Simulation summary

## gallium antimonide-I, Ta interstitial defect
DD-RSH-CAM results
r_min(Ta–Ga), charge state q = +2: 2.77 Å
r_min(Ta–Ga), charge state q = +1: 2.62 Å
r_min(Ta–Ga), charge state q = 0: 2.59 Å
r_min(Ta–Ga), charge state q = -1: 2.57 Å

## zinc-blende GaAs (space group F-43m), interstitial Ta
HSE06 hybrid DFT results
r_min(Ta–Ga), charge state q = +2: 2.66 Å
r_min(Ta–Ga), charge state q = +1: 2.54 Å
r_min(Ta–Ga), charge state q = 0: 2.52 Å